Simulation summary

| formula | symmetry | case | lab value | theory | result |
|---|---|---|---|---|---|
| Al2O6ScY | R3, #146 | - | - | MACE-MPA-0 (machine-learned potential) | formation energy -3.31 eV/atom |
| FeO6OsSr2 | P4/mmm, #123 | - | - | PET-OMat-S (machine-learned potential) | volume 12.6 Å³/atom |
| ordered Mg0.625Cd0.375S | P-4, #81 | +0.5% uniaxial strain along [100] | - | DFT-PBEsol | energy relative to the unstrained cell 0.042 meV/atom; uniaxial stress, positive in tension 0.142 GPa |
| Ta | Im-3m | - | bulk modulus 197 GPa (polycrystal, 293 K) | DFT-PBE | bulk modulus 196 GPa |